Calculated properties

formula & symmetry & case & theory & electron affinity [eV] \\
\hline
N$_8$Si$_6$Sr & Imm2 & (010) face, 2 N termination above N, from the bulk band edges & DFT-HSE06 & 2.20 \\
Ag$_2$Al$_2$SeTe$_3$ & C2 & (110) face, Ag termination above Te, from the bulk band edges & r²SCAN+rVV10 & 3.76 \\
CdHgS$_2$ & Pna2$_1$ & (110) face, HgS termination above CdS, from the bulk band edges & r²SCAN+rVV10 & 5.22 \\
X1-O$_5$SiY$_2$ & - & (010) face, O termination above Y$_2$O$_2$, from the bulk band edges & DFT-HSE06 & 1.09 \\
B$_2$Mg$_3$MnO$_8$ & C2/m & (100) face, O termination above Mg, O and B, from the bulk band edges & r²SCAN+U & 5.10 \\
TlBiTe2 & R-3m & (0001) surface, ending in half a plane of Tl over Te, from the bulk band edges & r²SCAN+rVV10 & 3.44 \\
MgP$_4$ & P2$_1$/c & (001) face, half a plane of P termination above 2 P, from the bulk band edges & DFT-r2SCAN & 4.74 \\
Ba$_2$MnO$_6$Ta & I4/mmm & (110) face, MnTaO$_4$ termination above Ba$_2$O$_2$, from the bulk band edges & DFT-HSE06 & 3.69 \\
Bi$_4$F$_2$OSr$_8$ & I4/mmm & (103) face, Sr termination above F, from the bulk band edges & DFT-HSE06 & 1.11 \\
In$_3$Ru & P4$_2$/mnm & (111) face, 2 In termination above Ru, from the bulk band edges & DFT-r2SCAN & 3.91 \\
Ba$_2$C$_6$CaN$_6$O$_6$ & R$\bar{3}$ & (01$\bar{1}$5) face, O termination above O and N, from the bulk band edges & DFT-r2SCAN & 1.48 \\
AlF$_6$Fe & R$\bar{3}$ & (01$\bar{1}$2) face, F termination above 2 F, from the bulk band edges & r²SCAN+U & 7.47 \\